According to HSE06, Be substituting for Al adjacent to a N vacancy (Be_Al–V_N) in wurtzite AlN (P6₃mc) (charge +1, spin 1/2, about Cs symmetry, nucleus: Al with 3 N at 1.82 to 1.83 Å, 3.45 Å from the atom with the most spin) has a quadrupole coupling eQVzz/h of ²⁷Al of 27.4 MHz, a field-gradient asymmetry η of 0.04, a net spin on the atom (in its Voronoi cell) of 0.146 electrons, a net s spin on the atom (in its PAW sphere) of 0.001 electrons, a net p spin on the atom (in its PAW sphere) of 0.015 electrons and a net d spin on the atom (in its PAW sphere) of 0.006 electrons.
At the HSE06 level, Zr on Al's site next to interstitial H in α-Al2O3 (R-3c) (charge +1, spin 1/2, about C1 symmetry, nucleus: Al with 6 O at 1.83 to 2.04 Å, 3.36 Å from the atom with the most spin) (remark: this charge is never the stable one) shows a quadrupole coupling eQVzz/h of ²⁷Al of 3.47 MHz, a field-gradient asymmetry η of 0.39, a net spin on the atom (in its Voronoi cell) of 0.005 electrons, a net s spin on the atom (in its PAW sphere) of 0.001 electrons, a net p spin on the atom (in its PAW sphere) of 0.002 electrons and a net d spin on the atom (in its PAW sphere) of 0.001 electrons.
At the DD-PBE0 on HSE06 geometries level, Al substituting for Ti adjacent to F substituting for O (Al_Ti–F_O) in anatase TiO₂ (charge +1, spin 1/2, about C1 symmetry, nucleus: Al with 5 O at 1.84 to 1.94 Å and 1 F at 1.90 Å, part of the defect, 1.94 Å from the atom with the most spin) (remark: a lower, rearranged state exists; the sign means little, as η is near 1) shows a quadrupole coupling eQVzz/h of ²⁷Al of -3.32 MHz.
According to r²SCAN on HSE06 geometries, Al substituting for Hf adjacent to Ta substituting for Hf (Al_Hf–Ta_Hf) in ZrHfO₄ (Pc) (polar orthorhombic phase, Hf and Zr in alternate (001) planes, charge -1, spin 1/2, about C1 symmetry, nucleus: Al with 6 O at 1.89 to 2.12 Å, part of the defect, 3.75 Å from the atom with the most spin) has a quadrupole coupling eQVzz/h of ²⁷Al of 2.45 MHz and a net spin on the atom (in its Voronoi cell) of 0.000 electrons.